Computed values

When AgIn₂PS₂ (space group I-4m2, #119) is calculated with GGA-PBEsol, the shear modulus (Hill average) is 20.03 GPa, the Young's modulus (Hill average) is 54.38 GPa, the elastic constant C11 is 100.8 GPa, the elastic constant C12 is 36.69 GPa, the elastic constant C13 is 54.67 GPa and the elastic constant C33 is 79.67 GPa. We ran GGA-PBEsol on KNaAg₂Se₂ (space group P-3m1, #164) and found that its shear modulus (Hill average) is 15.89 GPa, its Young's modulus (Hill average) is 41.19 GPa, its elastic constant C11 is 91.78 GPa, its elastic constant C12 is 49.52 GPa, its elastic constant C13 is 19.17 GPa and its elastic constant C33 is 25.10 GPa. When BaCaMo2O8 (space group I-4) is calculated with vdW-DF2, the shear modulus (Hill average) is 26.99 GPa, the Young's modulus (Hill average) is 71.10 GPa, the highest zone-centre vibration of the computed cell is 834.1 cm⁻¹, the energy of mixing from BaMoO4 and CaMoO4 in the I41/a structure is 32.13 meV/atom, the Poisson's ratio (Hill average) is 0.317 and the longitudinal speed of sound in a polycrystal is 4.825 km/s. We ran PET-OMat-S (machine-learned potential) on V₂MoRh (space group Fm-3m, #225) and found that its shear modulus (Hill average) is 78.76 GPa, its Young's modulus (Hill average) is 210.4 GPa, its elastic constant C11 is 335.6 GPa, its elastic constant C12 is 152.2 GPa, its elastic constant C44 is 71.14 GPa and its Poisson's ratio (Hill average) is 0.336. We ran PET-MAD-S 1.6 (machine-learned potential) on Nb2ZnGa5 (space group Cmmm) and found that its shear modulus (Hill average) is 84.49 GPa, its Young's modulus (Hill average) is 203.2 GPa, its Poisson's ratio (Hill average) is 0.203, its longitudinal speed of sound in a polycrystal is 5.322 km/s, its transverse speed of sound in a polycrystal is 3.250 km/s and its elastic Debye temperature is 427.9 K. We ran PET-OMat-S+D3(BJ) (machine-learned potential) on GeBiTe3 (space group R-3) and found that its shear modulus (Hill average) is 13.27 GPa, its Young's modulus (Hill average) is 33.86 GPa, its elastic constant C11 is 53.26 GPa, its elastic constant C12 is 15.62 GPa, its elastic constant C13 is 17.16 GPa and its elastic constant C33 is 29.08 GPa. When Na₂AsPS₄ (space group P1, #1) is calculated with LDA, the shear modulus (Hill average) is 10.56 GPa, the Young's modulus (Hill average) is 27.71 GPa, the highest zone-centre vibration of the computed cell is 500.9 cm⁻¹, the Poisson's ratio (Hill average) is 0.311, the longitudinal speed of sound in a polycrystal is 3.738 km/s and the transverse speed of sound in a polycrystal is 1.956 km/s. When Ta₂Nb₄CN₂ (space group C2, #5) is calculated with SevenNet-0 (machine-learned potential), the shear modulus (Hill average) is 73.25 GPa, the Young's modulus (Hill average) is 201.6 GPa, the Poisson's ratio (Hill average) is 0.376, the longitudinal speed of sound in a polycrystal is 6.001 km/s, the transverse speed of sound in a polycrystal is 2.672 km/s and the elastic Debye temperature is 373.2 K. We ran PET-OMAD-S+D3(BJ) (machine-learned potential) on Cu₂SnCl₆ (space group R3, #146) and found that its shear modulus (Hill average) is 11.08 GPa, its Young's modulus (Hill average) is 28.61 GPa, its elastic constant C11 is 52.75 GPa, its elastic constant C12 is 20.76 GPa, its elastic constant C13 is 8.29 GPa and its elastic constant C33 is 34.23 GPa. When FeAu5 (space group Cmmm) is calculated with PET-OMat-S (machine-learned potential), the shear modulus (Hill average) is 18.06 GPa, the Young's modulus (Hill average) is 51.83 GPa, the Poisson's ratio (Hill average) is 0.435, the longitudinal speed of sound in a polycrystal is 3.062 km/s, the transverse speed of sound in a polycrystal is 1.038 km/s and the elastic Debye temperature is 136.2 K. When La₄Pd₃PtBi₄ (space group P-43m, #215) is calculated with r²SCAN, the shear modulus (Hill average) is 34.73 GPa, the Young's modulus (Hill average) is 90.63 GPa, the elastic constant C11 is 136.6 GPa, the elastic constant C12 is 47.84 GPa, the elastic constant C44 is 29.44 GPa and the Poisson's ratio (Hill average) is 0.305. We ran MACE-MPA-0 (machine-learned potential) on Ba2SrCa7Mg2 (space group I4mm) and found that its shear modulus (Hill average) is 8.54 GPa, its Young's modulus (Hill average) is 21.80 GPa, its highest zone-centre vibration of the computed cell is 170.3 cm⁻¹, its energy of mixing from BaCa4Mg and BaSr4Mg in the P4/mmm structure is 5.576 meV/atom, its Poisson's ratio (Hill average) is 0.277 and its longitudinal speed of sound in a polycrystal is 3.512 km/s.